formula & symmetry & case & method & remark & result \\
\hline
InP & - & Mg on the In site paired with Mg on the In site & HSE06 & the host may rearrange around Mg_In–Mg_In(0); shallow levels aren't counted & highest stable charge state 0 e \\
AuIr$_{2}$Zn$_{3}$ & Cmmm, No. 65 & (010) slab, outermost layer AuZn, subsurface Ir & r2SCAN & - & workfunction 4.91 eV \\